DFT results

PBE+D3(BJ) gives a neutral vacancy on the tellurium sublattice (V_Te) (site 5 of 6) in BiSb3Te6 (Cm, monoclinic) (supercell of 30 atoms) a mean outward shift of the defect site's first shell of neighbours of -0.147 Å and a largest shift of a host atom of 0.151 Å.
DFT (PBE) predicts that a neutral vacancy on the lithium sublattice (V_Li) in LiSbTe2 (R-3m, rhombohedral) ((0001) biaxial strain ε = -1% (indexed on the ordered crystal's axes), 28 atoms per cell) has a mean outward shift of the defect site's first shell of neighbours of 0.024 Å and a largest shift of a host atom of 0.098 Å.
DFT (PBEsol) gives a neutral vacancy on the iron sublattice (V_Fe) in Co2FeNi (I-4m2, tetragonal) (supercell of 32 atoms) (remark: doubtful) a mean outward shift of the defect site's first shell of neighbours of -0.036 Å and a largest shift of a host atom of 0.060 Å.
DFT (PBEsol) gives a neutral vacancy on the yttrium sublattice (V_Y) in ScY (P-6m2, hexagonal) (-2.4% biaxial strain in the (0001) plane, 36-atom supercell) a mean outward shift of the defect site's first shell of neighbours of -0.017 Å and a largest shift of a host atom of 0.049 Å.
DFT (PBEsol) gives a neutral vacancy on the manganese sublattice (V_Mn) in As2Mn2Sr (P-3m1, trigonal) (supercell of 30 atoms) (remark: not the ground state) a mean outward shift of the defect site's first shell of neighbours of 0.045 Å and a largest shift of a host atom of 0.105 Å.
DFT (PBEsol) gives a neutral vacancy on the silver sublattice (V_Ag) in AgFe3 (Pm-3m, cubic) (supercell of 32 atoms) a mean outward shift of the defect site's first shell of neighbours of -0.086 Å and a largest shift of a host atom of 0.086 Å.
DFT (r2SCAN) gives a neutral aluminum antisite on the yttrium site (Al_Y) in AlO3Y (Imma, orthorhombic) (supercell of 40 atoms) a mean outward shift of the defect site's first shell of neighbours of -0.289 Å and a largest shift of a host atom of 0.542 Å.
DFT (r2SCAN) predicts that a neutral vacancy on the cadmium sublattice (V_Cd) (site 2 of 2) in CdO4Zn3 (P3m1, trigonal) (supercell of 48 atoms) has a mean outward shift of the defect site's first shell of neighbours of 0.029 Å and a largest shift of a host atom of 0.194 Å.
DFT (PBE) gives a neutral vacancy on the gallium sublattice (V_Ga) in CuAu-ordered AlAs2Ga (P-4m2, tetragonal) (supercell of 32 atoms) a mean outward shift of the defect site's first shell of neighbours of -0.135 Å and a largest shift of a host atom of 0.135 Å.
DFT-LDA predicts that a neutral gallium antisite on the indium site (Ga_In) (site 2 of 3) in GaInSb2 (P3m1, trigonal) (supercell of 36 atoms) has a mean outward shift of the defect site's first shell of neighbours of -0.129 Å and a largest shift of a host atom of 0.142 Å.
DFT-LDA predicts that a neutral S vacancy (next to 1 Cd and 3 Mg) in MgCdS2 (P3m1) (36-atom cell) has a mean outward shift of the defect site's first shell of neighbours of -0.250 Å and a largest shift of a host atom of 0.817 Å.
PBE+D3(BJ) gives a neutral sulfur antisite on the molybdenum site (S_Mo) in MoS4W (P-3m1, trigonal) (supercell of 48 atoms) a mean outward shift of the defect site's first shell of neighbours of 0.018 Å and a largest shift of a host atom of 0.053 Å.
DFT (PBEsol) gives a neutral P vacancy in Ga4As3P (P-43m) (32-atom cell) a mean outward shift of the defect site's first shell of neighbours of -0.205 Å and a largest shift of a host atom of 0.205 Å.
DFT (PBE) gives a neutral vacancy on the boron sublattice (V_B) in B6Mn2Ti (R-3m, rhombohedral) (supercell of 36 atoms) a mean outward shift of the defect site's first shell of neighbours of -0.042 Å and a largest shift of a host atom of 0.071 Å.
DFT (PBEsol) predicts that a neutral Ga vacancy in Ag2InGaSe4 (I-4) (32-atom cell) has a mean outward shift of the defect site's first shell of neighbours of -0.180 Å and a largest shift of a host atom of 0.229 Å.
DFT (PBEsol) predicts that a neutral Ti vacancy in ZrTiN2 (R-3m) (32-atom cell) has a mean outward shift of the defect site's first shell of neighbours of 0.092 Å and a largest shift of a host atom of 0.105 Å.
DFT (PBEsol) predicts that a neutral vacancy on the carbon sublattice (V_C) in CGeSi4 (P3m1, trigonal) (supercell of 24 atoms) has a mean outward shift of the defect site's first shell of neighbours of -1.320 Å and a largest shift of a host atom of 1.320 Å.
DFT (PBEsol) predicts that a neutral vacancy on the oxygen sublattice (V_O) (site 1 of 2) in Cr2MnO4 (F-43m, cubic) (supercell of 28 atoms) has a mean outward shift of the defect site's first shell of neighbours of -0.074 Å and a largest shift of a host atom of 0.188 Å.
DFT (r2SCAN) gives a neutral niobium antisite on the hafnium site (Nb_Hf) (site 3 of 4) in Hf4N6NbZr (P3m1, trigonal) (supercell of 36 atoms) a mean outward shift of the defect site's first shell of neighbours of 0.053 Å and a largest shift of a host atom of 0.093 Å.
DFT (PBEsol) gives a neutral Si vacancy (site 2 of 5) in Si5Ge3 (P1) (32-atom cell) a mean outward shift of the defect site's first shell of neighbours of -0.115 Å and a largest shift of a host atom of 0.416 Å.
DFT (r2SCAN) gives a neutral carbon antisite on the nitrogen site (C_N) in CHfNTi (R3m, rhombohedral) (supercell of 28 atoms) a mean outward shift of the defect site's first shell of neighbours of -0.013 Å and a largest shift of a host atom of 0.022 Å.
PBE+D3(BJ) predicts that a neutral vacancy on the tungsten sublattice (V_W) (site 3 of 3) in MoS7SeW3 (P3m1, trigonal) (supercell of 48 atoms) has a mean outward shift of the defect site's first shell of neighbours of 0.002 Å and a largest shift of a host atom of 0.079 Å.
DFT (PBEsol) gives a neutral vacancy on the oxygen sublattice (V_O) (site 2 of 4) in FeKLaO6Ta (P4mm, tetragonal) (supercell of 30 atoms) (remark: not the ground state) a mean outward shift of the defect site's first shell of neighbours of -0.057 Å and a largest shift of a host atom of 0.402 Å.
DFT (r2SCAN) gives a neutral vacancy on the cadmium sublattice (V_Cd) in Ag3Cd (P6_3/mmc, hexagonal) (supercell of 24 atoms) a mean outward shift of the defect site's first shell of neighbours of -0.043 Å and a largest shift of a host atom of 0.056 Å.
DFT (PBEsol) predicts that a neutral Rh vacancy in Rh (Fm-3m) (27-atom cell) has a mean outward shift of the defect site's first shell of neighbours of -0.028 Å and a largest shift of a host atom of 0.028 Å.
DFT-LDA predicts that a neutral C vacancy (site 1 of 3) in GeSi3C3Sn (P3m1) (32-atom cell) has a mean outward shift of the defect site's first shell of neighbours of -0.213 Å and a largest shift of a host atom of 0.948 Å.
DFT (PBEsol) gives a neutral vacancy on the selenium sublattice (V_Se) in PdSSe (P2_1/c, monoclinic) (supercell of 24 atoms) a mean outward shift of the defect site's first shell of neighbours of -0.181 Å and a largest shift of a host atom of 0.548 Å.
DFT (PBEsol) predicts that a neutral vacancy on the oxygen sublattice (V_O) in rhombohedral AlLaO3 (R-3c, rhombohedral) (supercell of 40 atoms) has a mean outward shift of the defect site's first shell of neighbours of 0.003 Å and a largest shift of a host atom of 0.095 Å.
DFT (PBEsol) gives a neutral vacancy on the rubidium sublattice (V_Rb) in KO3RbSn2 (R-3m, rhombohedral) ((0001) biaxial strain ε = +1% (indexed on the ordered crystal's axes), 28 atoms per cell) a mean outward shift of the defect site's first shell of neighbours of 0.134 Å and a largest shift of a host atom of 0.134 Å.
DFT (PBEsol) predicts that a neutral vacancy on the molybdenum sublattice (V_Mo) in MoN3W2 (P-6m2, hexagonal) (supercell of 24 atoms) has a mean outward shift of the defect site's first shell of neighbours of 0.015 Å and a largest shift of a host atom of 0.085 Å.
DFT (PBEsol) gives a neutral vacancy on the zirconium sublattice (V_Zr) (next to 6 N) in CHf3N4Zr2 (Cm, monoclinic) (supercell of 30 atoms) a mean outward shift of the defect site's first shell of neighbours of 0.090 Å and a largest shift of a host atom of 0.105 Å.
PBE+D3(BJ) gives a neutral vacancy on the tungsten sublattice (V_W) in S2W (P6_3/mmc, hexagonal) (supercell of 24 atoms) a mean outward shift of the defect site's first shell of neighbours of -0.001 Å and a largest shift of a host atom of 0.077 Å.